Computed values

At the r2SCAN+rVV10 level, an individual iridium atom adsorbed on the (0001) surface of titanium under an equibiaxial compressive strain of 1.5% (remark: not checked against measurements) shows a hopping diffusion barrier in the easiest direction of 0.289 eV. According to r2SCAN-D4/SMD//B3LYP-D4, the aqueous cleavage of the Si-Cl bond of Si(SiH3)3-Cl (a cluster model of silicon after a halogen's etch) by water (helped by F⁻) (direct mechanism with no adduct intermediate, 3 additional explicit waters, etchant concentration 1 mol/L) (remark: this method missed its lab check; no saddle was found, so a constrained structure stands in for it) has a Gibbs energy of the transition state relative to the separated reactants (Si-O forms, Si-Cl breaks and H transfer, 25 °C) of 38.0 kJ/mol. According to transition-state theory on optB88-vdW//r2SCAN+rVV10, (2,4-dimethylpentadienyl)(ethylcyclopentadienyl)ruthenium adsorbed on a full inhibitor layer of acetylacetone (enol) (bound by Hacac → C5H7O2* + ½ H2; 2.5 per nm²), less one molecule per cell, on clean (0001) surface of ruthenium (lateral cell area: 1.57 nm²) (remark: not checked against measurements; with estimated vibrations) has a Arrhenius activation energy of molecular desorption (250 °C) of 1.06 eV, a log10 of the rate constant of molecular desorption in s⁻¹ (150 °C) of 6.2, a log10 of the rate constant of molecular desorption in s⁻¹ (250 °C) of 8.7 and a log10 of the rate constant of molecular desorption in s⁻¹ (350 °C) of 10.3. At the r2SCAN+rVV10//rev-vdW-DF2 level, AlI* on Al-terminated Al<sub>3</sub>Ta(110) (remark: the same calculation in rev-vdW-DF2 missed its lab check on binding energies; the surface itself rearranges; some starts fell apart, so it may be short-lived) shows a harmonic free energy of adsorption at 10 Pa (200 °C) of -0.75 eV, a harmonic free energy of adsorption at 10 Pa (300 °C) of -0.51 eV and a harmonic free energy of adsorption at 10 Pa (400 °C) of -0.26 eV. According to r²SCAN, the W<sub>Hf</sub>-V<sub>Hf</sub> associate in monoclinic HfO<sub>2</sub> (charge state -2) has a Bader charge of Hf (mean over 2 atoms 4.3 Å from the defect's centre) of 2.63 e and a Bader charge of Hf (one atom 4.5 Å from the defect's centre) of 2.66 e. According to CCSD(T)//ωB97X-D3(BJ), the gas-phase dissociative electron attachment e⁻ + 4-MeC6H4NH2 → C6H6N⁻ (SMILES Nc1cc[c]cc1) + CH3 (parent molecule: 4-methylaniline) (remark: not checked against measurements) has a thermochemical threshold energy at 0 K of 3.36 eV. According to DD-r2SCAN, interstitial Fe next to interstitial H in diamond cubic Si (space group Fd-3m) (net spin 2 μB at charge +1 and 3 μB at charge 0, in a metastable form at charge 0) (remark: one vibration describes it poorly; such values missed their lab check) has a Huang Rhys factor (charge +1, from the geometry of charge 0) of 11, an effective phonon energy (charge +1, along the +1/0 configuration coordinate) of 49 meV, an effective phonon energy (charge 0, along the +1/0 configuration coordinate) of 29 meV and an emission width at 0 K (hole capture at charge 0) of 0.16 eV. According to r2SCAN+rVV10 + spin-orbit coupling, Bi atom adsorbed on the surface of a freestanding 1T-SnSe<sub>2</sub> monolayer (remark: a shallow level, mostly set by the cell's size; depends on the cell's size; such values missed their lab check) has a transition level above valence band (+1/0) of 0.74 eV, a transition level below conduction band (+1/0) of 0.34 eV and a transition level relative to the vacuum level (+1/0) of -5.55 eV. According to ωB97M-V/C-PCM//B3LYP-D4, the aqueous oxidation of the Si-Si bond of SiH2-Si on an edge of a ten-atom cage cut from silicon and capped with H, as on a (100) face (a cluster model of silicon) by peracetic acid (one-step oxidation, [etchant] = 1 M, 3 extra explicit H2O) (remark: this method missed its lab check) has a Gibbs energy barrier at 25 °C (largest rise from the reactants or any minimum reached first) of 138.9 kJ/mol and a log10 of the Eyring rate per bond in s⁻¹ (25 °C, 1 mol/L of etchant) of -11.5. According to rev-vdW-DF2, the surface reaction Ti(NH<sub>3</sub>)I<sub>2</sub>_ads → Ti(NH<sub>2</sub>)I<sub>2</sub>_ads + H_ads on TiN(100), N/Ti termination has a N-H distance in the transition state (breaking bond) of 1.35 Å, a magnitude of the transition state's imaginary frequency (rigid slab) of 1333 cm-1, a net Bader charge on the adsorbate in the transition state of 0.11 e and a zero-point correction to the forward barrier of -0.14 eV. According to HSE06, the point defect Mo<sub>i</sub> in ordered Ga<sub>0.125</sub>Al<sub>0.875</sub>N (space group Cm, #8) (ordered phase of the alloy) (remark: a lower state may be missing; this method missed its lab check on levels) has an emission width at 300 K (hole capture at charge +1) of 0.57 eV. At the r²SCAN level, a-In-Ga-Zn-O (In:Ga:Zn = 1:3:6) containing an O_i defect (at a site where it rests at charge 0 as a peroxide ion, with O bonded to Ga at 2.25 Å, In at 2.27 Å, and O bonded to Ga at 1.92 Å, Zn at 2.03 Å, Zn at 2.27 Å) (remark: a learned potential made the glass; not checked against measurements, and a related check on crystals missed; a single hole may be bound too weakly; one site in one model) shows an effective correlation energy U of -0.02 eV. According to r²SCAN, an In atom (bonded to 5 O at 2.09 to 2.17 Å) in non-crystalline In-Ga oxide of metal composition In:Ga = 1:1 (no defects, quench #4) (remark: such values missed their lab check, which had only other elements; a learned potential made the glass) has a quadrupole coupling C_Q of ¹¹⁵In of 254 MHz and a field-gradient asymmetry η of 0.13. At the r²SCAN level, Ir (space group Fm-3m, #225) (under uniaxial tension along [211], all other stress components relaxed) (remark: not checked against measurements; in r2SCAN an instability sets in before the peak) shows an engineering tensile strain at the peak stress of 12.5 %. At the transition-state theory on ωB97M-V//r2SCAN+rVV10 level, tris(acetylacetonato)iridium adsorbed on a full inhibitor layer of (dimethylamino)trimethylsilane (bound by SiMe3(NMe2) + H* → SiC3H9* + C2H7N; 0.7 per nm²) on methylated amorphous SiO2 (a model of SiOCH), with 2.8 Si-CH3 and 1.4 OH per nm² (1.45 nm² cell) (remark: not checked against measurements; crowded by its periodic images; one patch of a glass that a learned potential made; the slab may have a lower form; with estimated vibrations) shows a Arrhenius activation energy of molecular desorption (250 °C) of 1.05 eV, a log10 of the rate constant of molecular desorption in s⁻¹ (150 °C) of 6.4, a log10 of the rate constant of molecular desorption in s⁻¹ (250 °C) of 8.8 and a log10 of the rate constant of molecular desorption in s⁻¹ (350 °C) of 10.4. At the transition-state theory with Eckart tunneling on ωB97M-V//ωB97X-D3(BJ) level, the gas-phase addition reaction of MoO<sub>2</sub>Br<sub>2</sub> with H<sub>2</sub> giving Mo(OH)<sub>2</sub>Br<sub>2</sub> (remark: not checked against measurements; needs a change of spin, so may be far slower; may be far slower at low pressure; a path in another spin may be far faster) shows a log10 of the rate constant in cm³ molecule⁻¹ s⁻¹ (100 °C, singlet path, high-pressure limit) of -40.2, a log10 of the rate constant in cm³ molecule⁻¹ s⁻¹ (200 °C, singlet path, high-pressure limit) of -35.4, a log10 of the rate constant in cm³ molecule⁻¹ s⁻¹ (300 °C, singlet path, high-pressure limit) of -31.7 and a log10 of the rate constant in cm³ molecule⁻¹ s⁻¹ (400 °C, singlet path, high-pressure limit) of -28.9. At the r2SCAN with HSE06 band edges level, the point defect In<sub>Si</sub> in ordered Ge<sub>0.25</sub>Si<sub>0.75</sub> (space group P-4m2, #115) (ordered alloy, Wyckoff 2g, site coordination 2 Si + 2 Ge, d<sub>avg</sub> = 2.38 Å) (remark: this method missed its lab check) shows a highest stable charge of 0.00 e and a lowest stable charge of -1 e. At the rev-vdW-DF2 level, an ordered monolayer of the thiol C12H10S (R-SH → RS* + H*, R = biphenyl-4-yl, H* on a surface anion) on bare monoclinic WO3(001) (3.69 molecules per nm², 2 per cell) (remark: this kind of calculation missed its lab check; such changes were mostly too negative; protons moved, so the layer isn't quite the equation's product) shows a change in work function on coating (the step in the vacuum level, with no band bending) of -1.99 eV. According to harmonic free energies on rev-vdW-DF2, an overlayer of H atoms on the mixed Mo/Si termination of tetragonal MoSi<sub>2</sub>(110) (simulation cell of 1.25 nm² in the surface plane) (remark: not checked against measurements; rough, and ignores reactions) has an equilibrium coverage (200 °C, under 10 Pa of H2) of 0.0 per nm², an equilibrium coverage (300 °C, under 10 Pa of H2) of 0.0 per nm² and an equilibrium coverage (400 °C, under 10 Pa of H2) of 0.0 per nm². According to ωB97M-V/C-PCM//B3LYP-D4, the reaction [B(OH)<sub>2</sub>F–F]⁻(aq) + H2O (B–F bond scission) (3 further explicit waters, in pure water, dissociative path) (remark: this method missed its lab check) has a Gibbs energy of the reactant complex relative to the separated reactants (25 °C) of 6.1 kJ/mol, a Gibbs energy of the first transition state relative to the separated reactants (B-F breaks, 25 °C) of 52.5 kJ/mol, a Gibbs energy of the intermediate relative to the separated reactants (with the bond broken and nothing in its place, 25 °C) of 22.4 kJ/mol, a Gibbs energy of the second transition state relative to the separated reactants (B-O forms, 25 °C) of 52.7 kJ/mol and a Gibbs energy of the product complex relative to the separated reactants (25 °C) of 29.0 kJ/mol. At the ωB97M-V//ωB97X-D3(BJ) level, the reaction MoBr⁻(g) → Mo(g) + Br⁻(g) (remark: not checked against measurements) shows a dissociation energy at 0 K of 1.22 eV. At the HSE06 level, the point defect Ru<sub>Mo</sub> in 2H-MoS<sub>2</sub> (space group P6<sub>3</sub>/mmc, #194) shows a highest stable charge of 1 e. At the r²SCAN level, interstitial F in amorphous In-Ga-Zn oxide (In:Ga:Zn = 3:1:2) (at a site where it rests at charge -1 as a fluoride ion, with F bonded to In at 2.07 Å, In at 2.11 Å, Fermi level at the conduction band minimum, against ½F2) (remark: a learned potential made the glass; not checked against measurements; one site in one model) shows a formation energy (charge -1) of -3.19 eV. According to PBE0-D3(BJ)//ωB97X-D3(BJ), the gas-phase dissociative ionization e⁻ + Ru(MeCp)(dmpd) → Ru(MeCp)⁺ + dmpd + 2 e⁻ (dmpd: 2,4-dimethylpentadienyl) (remark: not checked against measurements) has a thermochemical threshold energy at 0 K of 10.61 eV.